Simulation summary

PET-OMat-S (machine-learned potential) predicts that the Se_{P} defect (next to 4 In) in tetragonal ordered In0.8Al0.2P0.8Sb0.2 (I-4m2) (1 in 12) has a substitution energy of -0.30 eV.
DFT-LDA predicts that the W_{Te}[0] defect (next to 2 Mo and 1 W) in monoclinic ordered W0.25Mo0.75Se1.5Te0.5 (Pm) (24-atom cell) has a computed widest gap near the Fermi level of 0.357 eV and a computed gap between filled and empty levels of 0.000 eV.
HSE06 hybrid DFT gives the Mn_{Nb} defect (site 2 of 4) in orthorhombic TiTaNb6 (Amm2) (1 in 24) a substitution energy of 1.63 eV.
r2SCAN meta-GGA gives the (11-20) trigonal Ru5Ni3 surface (P3m1) (6.6 Å film) a surface energy of 3.06 J/m².
HSE06 hybrid DFT gives the (110) surface of LaTaO4 (Cmc21) (3.8 Å film) a surface energy of 0.73 J/m².
HSE06 hybrid DFT gives the (001) orthorhombic Pd2SnP surface (Pnma) (13.6 Å film) (remark: doubtful) a density of states within about 0.2 eV of the Fermi level of 0.283 states/eV per atom.
r2SCAN meta-GGA gives Ge substituting for C (next to 6 Sc) in YScCSe (P-3m1) (1 in 8) a density of states within about 0.4 eV of the Fermi level of 0.087 states/eV per atom.
r2SCAN meta-GGA predicts that a neutral In vacancy (site 4 of 5) in In5GaAs3Sb3 (P3m1) (36-atom cell) has a mean outward shift of the defect site's first shell of neighbours of -0.212 Å and a largest shift of a host atom of 0.385 Å.
PBEsol+D3(BJ) predicts that tetragonal Li2AgPSe4 (I-42m) has an onset of strong absorption (10 per μm) of 1.884 eV, a reflectance at 589 nm of 33.15 %, a refractive index at 589 nm of 3.363, an extinction coefficient at 589 nm of 1.043, a refractive index at 193 nm of 2.432 and an extinction coefficient at 193 nm of 1.387.
r2SCAN meta-GGA predicts that the As_{Se} defect (site 2 of 5) in monoclinic ordered Cd0.875Zn0.125Se0.625Te0.375 (Pm) (1 in 10) has a lattice constant a of 7.566 Å, a lattice constant b of 4.401 Å, a lattice constant c of 14.52 Å, a mean distance from the doped site to its 4 nearest neighbours of 2.603 Å and a change in volume per atom of -0.301 %.
DFT-LDA predicts that the (001) triclinic AgCu3In surface (P-1) (18.2 Å film) has a density of states within about 0.2 eV of the Fermi level of 0.317 states/eV per atom.
r2SCAN meta-GGA predicts that the V_{Hf}[0] defect (next to 2 Hf, 4 In and 8 Zn) in orthorhombic Hf2Zn3In (Fmmm) (36-atom cell) has a mean outward shift of the defect site's first shell of neighbours of -0.007 Å and a largest shift of a host atom of 0.194 Å.